DFT results

Q: What does r2SCAN-D4//ωB97X-D3(BJ) give for gaseous WFCl⁻ (quartet, anion of: chlorofluorotungsten) (remark: the doublet is spin-contaminated, so the true gap may differ much; a ground state's spin is unsure)?
A: The electronic energy of the doublet relative to the quartet is 0.15 eV.

Q: What does r2SCAN-D4//ωB97X-D3(BJ) give for gaseous WO⁻ (quartet, anion of: tungsten monoxide) (remark: the doublet is spin-contaminated, so the true gap may differ much)?
A: The electronic energy of the doublet relative to the quartet is 0.13 eV.

Task: estimate the PBE0-D3(BJ)//ωB97X-D3(BJ) result for gaseous Co(tBu-dad) (name: (1,4-di-tert-butyl-1,4-diazabutadiene)cobalt) (remark: the doublet is spin-contaminated, so the true gap may differ much; a ground state's spin is unsure).
Answer: electronic energy of the doublet relative to the quartet 0.02 eV

Q: What does B2GP-PLYP-D3(BJ)//ωB97X-D3(BJ) give for gaseous WFCl2 (name: dichlorofluorotungsten) (remark: the doublet is spin-contaminated, so the true gap may differ much)?
A: The electronic energy of the doublet relative to the quartet is 0.37 eV.

Task: estimate the PBE0-D3(BJ)//ωB97X-D3(BJ) result for gaseous Re(OH)3⁻ (quartet, anion of: trihydroxorhenium).
Answer: electronic energy of the doublet relative to the quartet 0.11 eV

Q: What does r2SCAN-D4//ωB97X-D3(BJ) give for gaseous BN⁺ (quartet, cation of: boron mononitride) (remark: the doublet is spin-contaminated, so the true gap may differ much)?
A: The electronic energy of the doublet relative to the quartet is 0.32 eV.

Q: What does B2GP-PLYP-D3(BJ)//ωB97X-D3(BJ) give for gaseous NI⁻ (quartet, in loosely held pieces, anion of: nitrogen monoiodide)?
A: The electronic energy of the doublet relative to the quartet is 0.37 eV.

Task: estimate the PBE0-D3(BJ)//ωB97X-D3(BJ) result for gaseous PdO⁺ (quartet, cation of: palladium monoxide) (remark: the doublet is spin-contaminated, so the true gap may differ much).
Answer: electronic energy of the doublet relative to the quartet 0.41 eV

Task: estimate the PBE0-D3(BJ)//ωB97X-D3(BJ) result for gaseous MnO2 (name: manganese dioxide) (remark: the doublet is spin-contaminated, so the true gap may differ much).
Answer: electronic energy of the doublet relative to the quartet 0.77 eV

Task: estimate the r2SCAN-D4//ωB97X-D3(BJ) result for gaseous MoMeF3⁻ (quartet, anion of: trifluoro(methyl)molybdenum).
Answer: electronic energy of the doublet relative to the quartet 0.36 eV

Q: What does PBE0-D3(BJ)//ωB97X-D3(BJ) give for gaseous NbBr3⁻ (quartet, anion of: niobium tribromide) (remark: the doublet is spin-contaminated, so the true gap may differ much)?
A: The electronic energy of the doublet relative to the quartet is 0.58 eV.

Q: What does PBE0-D3(BJ)//ωB97X-D3(BJ) give for gaseous PdOCl (name: chlorooxopalladium) (remark: the doublet is spin-contaminated, so the true gap may differ much)?
A: The electronic energy of the doublet relative to the quartet is 0.26 eV.

Task: estimate the r2SCAN-D4//ωB97X-D3(BJ) result for gaseous WMe3 (name: trimethyltungsten) (remark: the doublet is spin-contaminated, so the true gap may differ much).
Answer: electronic energy of the doublet relative to the quartet 0.45 eV

Q: What does B2GP-PLYP-D3(BJ)//ωB97X-D3(BJ) give for gaseous MoOS⁻ (quartet, anion of: oxosulfidomolybdenum) (remark: the doublet is spin-contaminated, so the true gap may differ much)?
A: The electronic energy of the doublet relative to the quartet is 0.45 eV.

Q: What does ωB97M-V//ωB97X-D3(BJ) give for gaseous Co(OH)⁻ (quartet, anion of: hydroxocobalt) (remark: the doublet is spin-contaminated, so the true gap may differ much)?
A: The electronic energy of the doublet relative to the quartet is 0.61 eV.

Task: estimate the ωB97M-V//ωB97X-D3(BJ) result for gaseous WOBr (name: bromooxotungsten) (remark: the doublet is spin-contaminated, so the true gap may differ much).
Answer: electronic energy of the doublet relative to the quartet 0.46 eV

Q: What does B2GP-PLYP-D3(BJ)//ωB97X-D3(BJ) give for gaseous TaBr2 (name: tantalum dibromide) (remark: the doublet is spin-contaminated, so the true gap may differ much; a ground state's spin is unsure)?
A: The electronic energy of the doublet relative to the quartet is 0.15 eV.

Task: estimate the ωB97M-V//ωB97X-D3(BJ) result for gaseous NbI2 (name: niobium diiodide) (remark: the doublet is spin-contaminated, so the true gap may differ much).
Answer: electronic energy of the doublet relative to the quartet 0.50 eV

Task: estimate the ωB97M-V//ωB97X-D3(BJ) result for gaseous ReCl3⁺ (quartet, cation of: rhenium trichloride) (remark: the doublet is spin-contaminated, so the true gap may differ much).
Answer: electronic energy of the doublet relative to the quartet 0.49 eV

Task: estimate the r2SCAN-D4//ωB97X-D3(BJ) result for gaseous WH2F2⁻ (quartet, anion of: difluorodihydridotungsten) (remark: a ground state's spin is unsure).
Answer: electronic energy of the doublet relative to the quartet 0.24 eV

Task: estimate the ωB97M-V//ωB97X-D3(BJ) result for gaseous WFCl3⁻ (quartet, anion of: trichlorofluorotungsten) (remark: the doublet is spin-contaminated, so the true gap may differ much).
Answer: electronic energy of the doublet relative to the quartet 0.26 eV

Q: What does PBE0-D3(BJ)//ωB97X-D3(BJ) give for gaseous Co(NH2)⁻ (quartet, anion of: amidocobalt) (remark: the doublet is spin-contaminated, so the true gap may differ much)?
A: The electronic energy of the doublet relative to the quartet is 0.49 eV.

Q: What does r2SCAN-D4//ωB97X-D3(BJ) give for gaseous Ir(acac)⁻ (quartet, anion of: (acetylacetonato)iridium) (remark: a ground state's spin is unsure)?
A: The electronic energy of the doublet relative to the quartet is -0.01 eV.

Task: estimate the B2GP-PLYP-D3(BJ)//ωB97X-D3(BJ) result for gaseous Re(OH)3⁺ (quartet, cation of: trihydroxorhenium) (remark: a ground state's spin is unsure).
Answer: electronic energy of the doublet relative to the quartet 0.11 eV